First-principles data

1. Li3Pd3Tl2 (R3m, No. 160): r²SCAN magnetic moment per atom 0.00 μ_B/atom
2. Ca2Pd9As3 (C2/c, No. 15): r²SCAN bulk modulus B_0 113 GPa